Relaxed structures from a DFT study of an adatom of Zr on free-standing monolayer ZrNCl (β)

They can include metastable forms and reference structures, such as a clean host or a free molecule. Learned potentials proposed many of the starting structures, and made any amorphous part.

A slab (Cl54N54Zr55, charge +2, net moment 2 μB), relaxed in HSE06:
163
Lattice="16.2183 9.3637 0 -16.2183 9.3637 0 0 0 22" pbc="T T F"
Cl -3.61 2.085 7.549
Cl 0.004 2.083 7.549
Cl -1.801 17.68 7.549
Cl 3.575 2.082 7.585
Cl -1.802 5.116 7.622
Cl -9.029 5.213 7.563
Cl -5.393 5.177 7.584
Cl 1.789 5.176 7.584
Cl 5.425 5.212 7.563
Cl 9.05 5.233 7.576
Cl -10.859 8.342 7.576
Cl -7.216 8.317 7.561
Cl -3.597 8.273 7.576
Cl -0.007 8.273 7.576
Cl 3.612 8.318 7.56
Cl 7.255 8.342 7.576
Cl -14.491 8.366 7.622
Cl 10.886 8.366 7.621
Cl -5.397 11.44 7.561
Cl -1.802 11.423 7.563
Cl 1.793 11.441 7.561
Cl 9.038 11.446 7.584
Cl -9.011 11.454 7.561
Cl 5.407 11.454 7.56
Cl -3.588 14.589 7.584
Cl -0.015 14.59 7.585
Cl 3.564 14.597 7.577
Zr -1.801 1.041 9.21
Zr -7.233 4.176 9.344
Zr 3.629 4.176 9.344
Zr 7.229 4.173 9.343
Zr -9.03 7.295 9.343
Zr 5.426 7.295 9.343
Zr -7.208 10.404 9.336
Zr -3.604 10.381 9.343
Zr 0.001 10.381 9.343
Zr 3.604 10.404 9.336
Zr -1.802 13.497 9.344
Zr 5.386 13.537 9.343
Zr 1.787 1.06 9.397
Zr -3.613 4.139 9.397
Zr 0.009 4.14 9.397
Zr -12.64 7.298 9.373
Zr -5.414 7.272 9.35
Zr -1.802 7.253 9.372
Zr 1.81 7.272 9.35
Zr 9.036 7.298 9.372
Zr -10.818 10.416 9.35
Zr 7.214 10.416 9.35
Zr 10.828 10.423 9.397
Zr -5.393 13.524 9.35
Zr 1.789 13.524 9.351
Zr -3.58 16.65 9.397
Zr -0.024 16.65 9.398
N -5.419 3.129 9.832
N 1.816 3.129 9.832
N 5.421 3.131 9.799
N -3.608 6.2 9.833
N 0.004 6.201 9.833
N -10.841 6.259 9.807
N -7.225 6.25 9.799
N 3.621 6.251 9.799
N 7.237 6.259 9.806
N -1.802 9.33 9.807
N -12.649 9.388 9.833
N -9.02 9.373 9.794
N -5.409 9.35 9.794
N 1.806 9.35 9.794
N 5.416 9.373 9.794
N 9.045 9.388 9.832
N -7.195 12.489 9.794
N -3.603 12.467 9.799
N -0.001 12.467 9.799
N 3.591 12.489 9.794
N 7.193 12.495 9.799
N -5.368 15.624 9.832
N -1.802 15.591 9.832
N 1.764 15.624 9.833
N -0.097 0.057 9.886
N -1.802 3.009 9.885
N 12.711 9.42 9.885
N -7.237 4.178 11.5
N 3.633 4.179 11.5
N 7.227 4.172 11.495
N -12.64 7.298 11.524
N -9.029 7.293 11.495
N -5.411 7.276 11.5
N -1.802 7.253 11.524
N 1.808 7.276 11.5
N 5.425 7.293 11.495
N 9.036 7.298 11.524
N -10.815 10.412 11.501
N -7.208 10.404 11.488
N -3.604 10.383 11.495
N 0 10.383 11.495
N 3.604 10.404 11.488
N 7.211 10.412 11.5
N -5.397 13.524 11.5
N -1.802 13.492 11.5
N 1.793 13.524 11.501
N 5.388 13.536 11.495
N 1.778 1.067 11.567
N -3.615 4.127 11.567
N 0.011 4.128 11.567
N 10.836 10.431 11.567
N -3.569 16.654 11.567
N -0.035 16.655 11.567
Zr -7.234 6.263 11.949
Zr 3.63 6.263 11.949
Zr -9.01 9.372 11.945
Zr -5.413 9.359 11.945
Zr 1.81 9.359 11.945
Zr 5.406 9.372 11.945
Zr -10.782 12.497 11.949
Zr -7.201 12.481 11.945
Zr -3.609 12.453 11.949
Zr 0.005 12.453 11.95
Zr 3.597 12.481 11.945
Zr 7.178 12.497 11.949
Zr -5.473 3.159 11.971
Zr -1.802 3.183 12.005
Zr 1.868 3.16 11.97
Zr -3.622 6.25 11.975
Zr 0.019 6.25 11.975
Zr -10.826 6.25 11.954
Zr 7.222 6.25 11.954
Zr -16.165 9.334 12.006
Zr -1.802 9.348 11.954
Zr 12.561 9.333 12.004
Zr -12.598 9.376 11.975
Zr 8.995 9.376 11.975
Zr -1.802 15.53 11.97
Zr -5.403 15.586 11.975
Zr 1.799 15.587 11.975
N -1.803 1.04 12.193
Cl -9.03 5.214 13.738
Cl 5.427 5.214 13.738
Cl -10.819 8.335 13.746
Cl -7.218 8.329 13.734
Cl -3.61 8.31 13.746
Cl 0.007 8.311 13.746
Cl 3.614 8.329 13.734
Cl 7.215 8.335 13.746
Cl -5.406 11.432 13.734
Cl -1.802 11.421 13.738
Cl 1.802 11.433 13.734
Cl -9 11.45 13.734
Cl 5.396 11.451 13.734
Cl -7.194 14.566 13.746
Cl 3.59 14.566 13.746
Cl -5.445 5.227 13.752
Cl -1.802 5.181 13.797
Cl 1.841 5.228 13.752
Cl -14.434 8.333 13.797
Cl 10.83 8.334 13.797
Cl -12.572 11.466 13.752
Cl 8.968 11.466 13.752
Cl -3.607 14.519 13.752
Cl 0.002 14.519 13.752
Cl -3.925 2.266 14.269
Cl 0.318 2.263 14.265
Cl -1.803 17.32 14.268
Zr -1.804 1.041 14.451

A slab (Cl54N54Zr55, charge +2), relaxed in HSE06:
163
Lattice="16.2183 9.3637 0 -16.2183 9.3637 0 0 0 22" pbc="T T F"
Cl 0.027 2.085 7.531
Cl 12.587 11.448 7.531
Cl -1.802 17.672 7.532
Cl 3.575 2.079 7.588
Cl -1.802 5.13 7.619
Cl -9.027 5.21 7.562
Cl -5.393 5.176 7.586
Cl 1.789 5.176 7.586
Cl 5.423 5.21 7.562
Cl 9.048 5.23 7.572
Cl -10.863 8.343 7.577
Cl -7.215 8.315 7.561
Cl -3.597 8.271 7.581
Cl -0.007 8.271 7.581
Cl 3.611 8.315 7.561
Cl 7.259 8.343 7.577
Cl -14.495 8.37 7.623
Cl 10.891 8.37 7.623
Cl -5.396 11.436 7.56
Cl -1.802 11.415 7.562
Cl 1.792 11.436 7.56
Cl 9.039 11.443 7.588
Cl -9.011 11.451 7.561
Cl 5.407 11.451 7.561
Cl -3.591 14.584 7.577
Cl -0.013 14.584 7.577
Cl 3.566 14.594 7.573
Zr -1.802 1.065 9.164
Zr 3.63 4.173 9.345
Zr -9.03 7.293 9.343
Zr 5.426 7.293 9.344
Zr -7.209 10.402 9.337
Zr -3.605 10.377 9.347
Zr 0.001 10.377 9.347
Zr 3.605 10.402 9.337
Zr -8.989 13.534 9.342
Zr -5.392 13.52 9.347
Zr -1.802 13.49 9.338
Zr 1.788 13.52 9.348
Zr 5.385 13.534 9.342
Zr 8.985 13.536 9.345
Zr 1.782 1.06 9.41
Zr -3.613 4.138 9.397
Zr 0.009 4.138 9.397
Zr -1.802 7.249 9.381
Zr -12.639 7.296 9.371
Zr -5.414 7.27 9.353
Zr 1.81 7.27 9.354
Zr 9.035 7.296 9.37
Zr -10.82 10.414 9.353
Zr 7.216 10.414 9.353
Zr 10.832 10.423 9.41
Zr -3.58 16.647 9.384
Zr -0.024 16.647 9.384
N -1.802 3.008 9.842
N 1.817 3.125 9.836
N -7.224 6.248 9.801
N -3.608 6.199 9.839
N 0.004 6.199 9.839
N 3.62 6.248 9.801
N 7.236 6.256 9.804
N -5.41 9.349 9.797
N -1.802 9.326 9.813
N 1.806 9.349 9.797
N -12.657 9.388 9.839
N -9.02 9.371 9.794
N 5.416 9.371 9.794
N 9.053 9.388 9.839
N -10.796 12.492 9.799
N -7.193 12.487 9.794
N -3.602 12.463 9.798
N -0.002 12.463 9.798
N 3.589 12.487 9.794
N 7.192 12.492 9.799
N 10.797 12.488 9.836
N -5.369 15.621 9.824
N -1.802 15.586 9.818
N 1.764 15.621 9.824
N 5.378 15.62 9.804
N -0.112 0.064 9.891
N 12.726 9.428 9.891
N 3.637 4.176 11.502
N -1.802 7.247 11.536
N -9.03 7.291 11.496
N -5.415 7.277 11.505
N 1.811 7.277 11.505
N 5.426 7.291 11.496
N 9.034 7.293 11.519
N -10.818 10.407 11.5
N -7.209 10.403 11.489
N -3.603 10.383 11.499
N -0.001 10.383 11.5
N 3.605 10.403 11.489
N 7.214 10.407 11.5
N -8.99 13.533 11.494
N -5.394 13.523 11.501
N -1.802 13.492 11.495
N 1.79 13.523 11.501
N 5.386 13.533 11.494
N 8.978 13.54 11.502
N -3.571 16.645 11.547
N -0.033 16.644 11.547
N 3.58 16.657 11.519
N 1.758 1.061 11.585
N -3.639 4.133 11.579
N 0.034 4.133 11.579
N 10.857 10.425 11.584
Zr -9.013 9.37 11.946
Zr -5.415 9.361 11.949
Zr 1.811 9.361 11.949
Zr 5.409 9.37 11.946
Zr -10.779 12.493 11.95
Zr -7.199 12.48 11.946
Zr -3.607 12.453 11.95
Zr 0.003 12.453 11.95
Zr 3.595 12.48 11.946
Zr 7.175 12.492 11.949
Zr -1.802 3.241 12.026
Zr 1.877 3.157 11.975
Zr 7.223 6.248 11.953
Zr -7.237 6.261 11.952
Zr -3.632 6.252 11.984
Zr 0.028 6.252 11.984
Zr 3.633 6.261 11.953
Zr -1.802 9.345 11.96
Zr 12.597 9.309 11.987
Zr -12.607 9.372 11.979
Zr 9.003 9.372 11.979
Zr 10.738 12.521 11.975
Zr -1.802 15.53 11.953
Zr -5.405 15.585 11.97
Zr 1.801 15.584 11.97
Zr 5.392 15.611 11.953
Zr 0.018 18.672 11.987
N -1.802 1.096 12.28
Cl 5.431 5.212 13.739
Cl -10.823 8.33 13.746
Cl -7.222 8.329 13.737
Cl 3.618 8.33 13.738
Cl 7.219 8.33 13.746
Cl -8.998 11.449 13.735
Cl -5.404 11.437 13.737
Cl -1.802 11.427 13.741
Cl 1.8 11.437 13.737
Cl 5.394 11.449 13.735
Cl -7.192 14.563 13.745
Cl 3.588 14.563 13.745
Cl 7.183 14.576 13.739
Cl -5.456 5.228 13.762
Cl -1.802 5.171 13.834
Cl 1.852 5.228 13.762
Cl -3.614 8.313 13.753
Cl 0.01 8.313 13.753
Cl 10.833 8.31 13.776
Cl -12.549 11.461 13.751
Cl 8.945 11.461 13.751
Cl -3.587 14.554 13.753
Cl -0.017 14.554 13.753
Cl 1.781 17.674 13.776
Cl -1.802 17.654 14.162
Zr -1.8 1.433 14.418
Cl 0.484 2.171 14.469
Cl 12.132 11.532 14.469

A slab (Cl54N54Zr55, charge +1, net moment 1 μB), relaxed in HSE06:
163
Lattice="16.2183 9.3637 0 -16.2183 9.3637 0 0 0 22" pbc="T T F"
Cl -3.604 2.081 7.567
Cl 0 2.081 7.573
Cl 3.577 2.081 7.6
Cl -1.801 5.125 7.633
Cl -9.029 5.213 7.574
Cl -5.395 5.181 7.595
Cl 1.79 5.178 7.598
Cl 5.421 5.211 7.578
Cl 9.046 5.229 7.59
Cl -10.856 8.341 7.592
Cl -7.216 8.32 7.574
Cl -3.597 8.28 7.587
Cl -0.006 8.278 7.591
Cl 3.61 8.317 7.575
Cl 7.249 8.339 7.587
Cl 14.416 8.323 7.572
Cl -14.484 8.362 7.634
Cl 10.879 8.36 7.633
Cl -5.398 11.442 7.576
Cl -1.802 11.426 7.578
Cl 1.794 11.44 7.574
Cl 9.034 11.446 7.594
Cl -9.011 11.453 7.574
Cl 5.405 11.453 7.575
Cl -3.59 14.587 7.597
Cl -0.013 14.588 7.599
Cl 3.567 14.595 7.591
Zr -1.807 1.042 9.259
Zr 1.79 1.055 9.423
Zr -3.614 4.143 9.415
Zr 0.012 4.144 9.422
Zr -7.235 4.177 9.366
Zr 3.625 4.175 9.371
Zr -12.64 7.297 9.399
Zr -9.029 7.293 9.369
Zr -5.413 7.276 9.374
Zr -1.804 7.258 9.397
Zr 1.809 7.271 9.377
Zr 5.425 7.295 9.369
Zr 9.03 7.296 9.396
Zr -10.815 10.416 9.376
Zr -7.209 10.405 9.362
Zr -3.604 10.381 9.369
Zr 0.002 10.384 9.369
Zr 3.602 10.404 9.362
Zr 7.212 10.413 9.374
Zr 10.822 10.423 9.415
Zr -8.991 13.534 9.369
Zr -5.393 13.525 9.377
Zr -1.804 13.499 9.37
Zr 1.791 13.521 9.376
Zr 5.388 13.537 9.369
Zr -3.583 16.644 9.42
Zr -0.019 16.65 9.421
N -5.424 3.133 9.841
N 1.813 3.122 9.849
N 5.417 3.132 9.818
N -3.609 6.204 9.846
N -10.842 6.26 9.825
N -7.221 6.253 9.815
N 3.623 6.251 9.818
N 7.232 6.252 9.825
N 10.84 6.259 9.849
N -1.798 9.336 9.825
N 1.804 9.348 9.814
N -9.018 9.369 9.813
N -5.412 9.355 9.813
N 5.412 9.374 9.813
N 9.042 9.386 9.846
N -7.193 12.49 9.814
N -3.603 12.464 9.818
N -0.003 12.47 9.818
N 3.596 12.487 9.813
N 7.191 12.49 9.815
N -1.796 15.594 9.847
N -0.095 0.057 9.895
N -1.794 3.025 9.894
N 0 6.211 9.85
N -12.638 9.388 9.851
N 12.698 9.404 9.894
N 1.768 15.615 9.851
N -7.232 4.176 11.52
N 3.639 4.176 11.525
N 7.225 4.176 11.521
N -12.632 7.294 11.549
N -9.028 7.297 11.52
N -5.418 7.276 11.523
N -1.798 7.256 11.547
N 1.807 7.283 11.526
N 5.42 7.29 11.52
N 9.036 7.294 11.546
N -10.815 10.409 11.525
N -7.204 10.402 11.514
N -3.605 10.389 11.52
N -0.003 10.381 11.521
N 3.609 10.403 11.514
N 7.206 10.417 11.523
N -5.403 13.519 11.526
N -1.797 13.49 11.524
N 1.795 13.525 11.525
N 5.386 13.532 11.52
N 1.784 1.074 11.593
N -3.622 4.145 11.58
N 0.004 4.127 11.592
N 10.82 10.424 11.58
N -0.037 16.641 11.591
N -3.575 16.66 11.59
Zr -5.468 3.156 11.977
Zr -1.812 3.183 12.009
Zr 1.867 3.162 11.987
Zr -10.822 6.248 11.972
Zr 0.019 6.248 11.992
Zr -7.234 6.26 11.966
Zr -3.623 6.254 11.989
Zr 3.626 6.261 11.968
Zr 7.221 6.252 11.972
Zr -1.804 9.348 11.973
Zr 12.559 9.341 12.007
Zr -12.599 9.375 11.992
Zr -9.008 9.373 11.964
Zr -5.411 9.359 11.964
Zr 1.81 9.362 11.965
Zr 5.407 9.37 11.964
Zr 8.991 9.374 11.988
Zr -10.781 12.494 11.969
Zr -7.203 12.48 11.965
Zr -3.608 12.457 11.968
Zr 0.007 12.452 11.968
Zr 3.596 12.479 11.964
Zr 7.181 12.498 11.966
Zr -1.806 15.53 11.985
Zr -5.402 15.586 11.991
Zr 1.801 15.586 11.992
Zr 0.064 18.688 12.014
N -1.788 1.035 12.182
Cl -9.028 5.212 13.768
Cl -5.444 5.225 13.778
Cl -1.806 5.178 13.819
Cl 1.841 5.229 13.783
Cl 5.427 5.214 13.767
Cl -14.435 8.333 13.825
Cl -10.818 8.334 13.775
Cl -7.218 8.328 13.763
Cl -3.611 8.313 13.777
Cl 0.005 8.311 13.774
Cl 3.614 8.329 13.764
Cl 7.214 8.335 13.777
Cl 10.832 8.339 13.818
Cl -8.999 11.45 13.767
Cl -5.406 11.433 13.764
Cl -1.802 11.421 13.767
Cl 1.803 11.432 13.767
Cl -12.568 11.466 13.78
Cl 5.397 11.45 13.763
Cl 8.972 11.465 13.778
Cl -3.608 14.52 13.783
Cl 0.004 14.516 13.779
Cl -7.195 14.567 13.775
Cl 3.592 14.565 13.775
Cl -3.898 2.252 14.274
Cl 0.335 2.271 14.319
Cl -1.797 17.31 14.311
Zr -1.773 1.03 14.433

A slab (Cl54N54Zr55, charge +1, net moment 3 μB), relaxed in HSE06:
163
Lattice="16.2183 9.3637 0 -16.2183 9.3637 0 0 0 22" pbc="T T F"
Cl -3.608 2.082 7.561
Cl 0.003 2.082 7.562
Cl 3.578 2.082 7.593
Cl -1.802 5.12 7.63
Cl -9.028 5.212 7.574
Cl -5.394 5.179 7.595
Cl 1.789 5.178 7.596
Cl 5.424 5.212 7.574
Cl 9.049 5.231 7.585
Cl -10.857 8.341 7.588
Cl -7.216 8.319 7.57
Cl -3.597 8.276 7.589
Cl -0.007 8.276 7.589
Cl 3.612 8.318 7.57
Cl 7.252 8.341 7.588
Cl -14.487 8.364 7.631
Cl 10.883 8.363 7.631
Cl -5.397 11.441 7.573
Cl -1.802 11.424 7.573
Cl 1.793 11.441 7.573
Cl 9.036 11.445 7.592
Cl -9.011 11.454 7.572
Cl 5.406 11.454 7.572
Cl -3.589 14.588 7.595
Cl -0.015 14.587 7.595
Cl 3.566 14.595 7.585
Cl -1.802 17.681 7.557
Zr 14.417 10.401 9.235
Zr 1.792 1.06 9.414
Zr -3.611 4.144 9.417
Zr 0.007 4.143 9.417
Zr 3.629 4.174 9.366
Zr 7.23 4.173 9.366
Zr -9.028 7.296 9.366
Zr -5.416 7.275 9.373
Zr -1.802 7.251 9.396
Zr 1.812 7.275 9.373
Zr 5.423 7.296 9.366
Zr 9.034 7.294 9.394
Zr -10.819 10.417 9.373
Zr -7.208 10.402 9.359
Zr -3.603 10.382 9.367
Zr -0.002 10.382 9.367
Zr 3.604 10.402 9.359
Zr 7.215 10.417 9.373
Zr 10.822 10.424 9.414
Zr -5.395 13.524 9.373
Zr -1.802 13.495 9.366
Zr 1.791 13.524 9.373
Zr 5.384 13.537 9.366
Zr 8.986 13.538 9.366
Zr -3.581 16.648 9.415
Zr -0.023 16.648 9.415
Zr 3.58 16.658 9.394
N -5.415 3.13 9.841
N 1.811 3.131 9.842
N 5.426 3.134 9.813
N -7.225 6.246 9.813
N -3.615 6.207 9.846
N 0.011 6.207 9.846
N 3.62 6.246 9.813
N -10.835 6.26 9.821
N 7.232 6.26 9.821
N -1.802 9.328 9.822
N -12.645 9.381 9.845
N -9.023 9.375 9.809
N -5.406 9.355 9.81
N 1.802 9.355 9.81
N 5.419 9.374 9.809
N 9.041 9.381 9.844
N -7.195 12.484 9.81
N -3.606 12.469 9.814
N 0.002 12.469 9.814
N 3.591 12.484 9.81
N 7.189 12.498 9.813
N -5.366 15.624 9.846
N -1.802 15.587 9.844
N 1.762 15.624 9.846
N -0.089 0.055 9.892
N -1.803 3.008 9.893
N 12.703 9.42 9.892
N -7.239 4.186 11.52
N 3.634 4.186 11.52
N 7.222 4.169 11.516
N -12.638 7.302 11.544
N -9.033 7.291 11.516
N -5.408 7.275 11.521
N -1.803 7.262 11.545
N 1.804 7.274 11.522
N 5.429 7.291 11.517
N 9.034 7.302 11.544
N -10.809 10.409 11.521
N -7.208 10.41 11.51
N -3.609 10.381 11.517
N 0.005 10.382 11.517
N 3.604 10.41 11.51
N 7.206 10.408 11.521
N -5.394 13.52 11.521
N -1.802 13.498 11.521
N 1.79 13.519 11.521
N 5.393 13.533 11.516
N 1.775 1.062 11.583
N -3.626 4.125 11.586
N 0.022 4.125 11.586
N 10.841 10.426 11.582
N -3.576 16.647 11.584
N -0.027 16.648 11.584
Zr -1.802 3.19 12.004
Zr 1.873 3.156 11.98
Zr -3.62 6.247 11.987
Zr 0.016 6.247 11.987
Zr 7.224 6.249 11.968
Zr -7.233 6.266 11.963
Zr 3.629 6.265 11.963
Zr -16.166 9.332 12.007
Zr 12.562 9.333 12.006
Zr -12.6 9.378 11.986
Zr -9.008 9.371 11.959
Zr -5.416 9.358 11.96
Zr -1.802 9.351 11.968
Zr 1.811 9.358 11.96
Zr 5.404 9.371 11.959
Zr 8.996 9.379 11.986
Zr -10.785 12.495 11.963
Zr -7.201 12.483 11.96
Zr -3.607 12.453 11.964
Zr 0.003 12.453 11.964
Zr 3.597 12.483 11.96
Zr 7.181 12.495 11.963
Zr 10.741 12.521 11.98
Zr -1.802 15.534 11.982
Zr -5.405 15.586 11.988
Zr 1.801 15.585 11.987
Zr 5.391 15.612 11.968
N -1.803 1.054 12.188
Cl -9.03 5.214 13.762
Cl -5.446 5.227 13.774
Cl -1.802 5.177 13.82
Cl 1.842 5.226 13.775
Cl 5.427 5.214 13.762
Cl -14.439 8.336 13.816
Cl -10.821 8.335 13.77
Cl -7.219 8.329 13.762
Cl -3.611 8.31 13.77
Cl 0.006 8.31 13.77
Cl 3.615 8.329 13.762
Cl 7.217 8.335 13.77
Cl 10.835 8.337 13.817
Cl -5.406 11.433 13.759
Cl -1.802 11.423 13.765
Cl 1.802 11.433 13.759
Cl -12.574 11.464 13.778
Cl -9.001 11.451 13.759
Cl 5.397 11.45 13.759
Cl 8.969 11.464 13.777
Cl -3.607 14.52 13.776
Cl 0.004 14.52 13.776
Cl -7.194 14.567 13.773
Cl 3.591 14.567 13.773
Cl -3.926 2.265 14.318
Cl 0.321 2.263 14.318
Cl -1.8 17.318 14.318
Zr -1.803 1.042 14.443

A slab (Cl54N54Zr55, net moment 2 μB), relaxed in HSE06:
163
Lattice="16.2183 9.3637 0 -16.2183 9.3637 0 0 0 22" pbc="T T F"
Cl -5.409 5.188 6.849
Cl 5.422 5.209 6.849
Cl -7.214 8.322 6.844
Cl -3.604 8.305 6.849
Cl 3.612 8.319 6.85
Cl -5.405 11.444 6.848
Cl -1.805 11.429 6.848
Cl 1.799 11.435 6.845
Cl 5.404 11.443 6.847
Cl -9.006 11.451 6.846
Cl 7.194 14.566 6.843
Cl -0.015 2.08 6.877
Cl 3.599 2.081 6.853
Cl -1.804 5.173 6.871
Cl 1.803 5.194 6.852
Cl 9.034 5.22 6.865
Cl -10.83 8.329 6.851
Cl -0.001 8.299 6.853
Cl 7.234 8.33 6.861
Cl 10.853 8.343 6.896
Cl 14.4 8.341 6.898
Cl 9.019 11.436 6.862
Cl 12.63 11.419 6.893
Cl -3.603 14.574 6.865
Cl -0.011 14.568 6.855
Cl 3.586 14.573 6.854
Cl 1.773 17.699 6.871
Zr 3.625 4.172 8.646
Zr -9.025 7.287 8.647
Zr -5.414 7.279 8.647
Zr -7.208 10.407 8.647
Zr -3.608 10.387 8.649
Zr 0.003 10.385 8.65
Zr 3.604 10.401 8.649
Zr -1.805 13.499 8.647
Zr 5.393 13.526 8.649
Zr 8.986 13.533 8.643
Zr -1.791 1.046 8.725
Zr 1.802 1.047 8.663
Zr -3.625 4.158 8.664
Zr 0.015 4.155 8.665
Zr -1.803 7.269 8.661
Zr 1.807 7.274 8.654
Zr 5.421 7.287 8.655
Zr 9.026 7.291 8.677
Zr -10.809 10.408 8.651
Zr 7.208 10.405 8.658
Zr 10.821 10.409 8.689
Zr -8.999 13.53 8.655
Zr -5.397 13.524 8.662
Zr 1.793 13.517 8.652
Zr -3.591 16.643 8.697
Zr -0.011 16.636 8.675
Zr 3.59 16.652 8.663
N -1.8 3.111 9.123
N 1.823 3.124 9.101
N -3.608 6.23 9.1
N 0 6.223 9.109
N 7.228 6.246 9.105
N -7.221 6.251 9.088
N 3.616 6.252 9.095
N -1.803 9.349 9.097
N -12.621 9.377 9.106
N -9.009 9.365 9.091
N -5.415 9.355 9.091
N 1.809 9.35 9.094
N 5.407 9.364 9.097
N 9.025 9.379 9.121
N 16.184 9.379 9.113
N -10.804 12.486 9.094
N -7.2 12.491 9.098
N -3.604 12.465 9.096
N -0.004 12.464 9.092
N 3.596 12.485 9.093
N 7.197 12.483 9.094
N 10.785 12.485 9.104
N -5.391 15.611 9.127
N -1.805 15.585 9.109
N 1.792 15.602 9.106
N 5.388 15.608 9.096
N 12.655 9.372 9.178
N 1.826 1.069 10.833
N -3.643 4.172 10.824
N 0.02 4.154 10.838
N 3.628 4.167 10.798
N -9.019 7.291 10.798
N -5.424 7.283 10.8
N -1.803 7.258 10.814
N 1.813 7.279 10.807
N 5.411 7.288 10.806
N 9.022 7.282 10.825
N -10.812 10.41 10.804
N -7.208 10.399 10.799
N -3.602 10.388 10.801
N -0.004 10.386 10.801
N 3.604 10.395 10.8
N 7.21 10.411 10.81
N 10.809 10.428 10.849
N -8.996 13.531 10.807
N -5.404 13.522 10.813
N -1.801 13.481 10.801
N 1.799 13.517 10.804
N 5.387 13.53 10.801
N 8.981 13.532 10.797
N -0.028 16.612 10.839
N 3.592 16.645 10.813
N -3.57 16.645 10.866
N -1.793 1.057 11.162
Zr 1.842 3.143 11.236
Zr -5.455 3.154 11.239
Zr -1.81 3.208 11.235
Zr 3.618 6.246 11.247
Zr -7.228 6.251 11.241
Zr -3.627 6.255 11.25
Zr -1.803 9.346 11.246
Zr -9.01 9.368 11.243
Zr -5.411 9.361 11.243
Zr 1.805 9.358 11.245
Zr 5.406 9.366 11.248
Zr -10.795 12.49 11.247
Zr -7.205 12.479 11.248
Zr -3.61 12.46 11.248
Zr 0.005 12.458 11.244
Zr 3.598 12.476 11.244
Zr 7.184 12.491 11.246
Zr -1.796 15.536 11.241
Zr 5.398 15.609 11.244
Zr 0.018 6.248 11.257
Zr 7.213 6.245 11.253
Zr -16.111 9.331 11.256
Zr -12.592 9.367 11.256
Zr 8.997 9.367 11.266
Zr 12.571 9.352 11.28
Zr -5.4 15.594 11.27
Zr 1.797 15.586 11.255
Cl -7.216 8.323 13.047
Cl 7.193 14.572 13.05
Cl 3.603 2.092 13.056
Cl -5.43 5.206 13.06
Cl -1.804 5.173 13.076
Cl 1.809 5.182 13.061
Cl 5.414 5.204 13.055
Cl -14.422 8.328 13.08
Cl -10.815 8.327 13.055
Cl -3.611 8.311 13.055
Cl 0.002 8.31 13.057
Cl 3.607 8.32 13.051
Cl 7.207 8.329 13.062
Cl 10.805 8.323 13.087
Cl -9.007 11.444 13.052
Cl -5.406 11.431 13.053
Cl -1.802 11.421 13.05
Cl 1.8 11.432 13.052
Cl 5.398 11.447 13.053
Cl 8.995 11.463 13.062
Cl -3.593 14.538 13.068
Cl -0.008 14.536 13.067
Cl -7.201 14.561 13.061
Cl 3.594 14.562 13.053
Cl 12.501 11.451 13.349
Cl -1.859 17.582 13.416
Zr -1.313 1.29 13.578
Cl 0.136 2.229 15.157
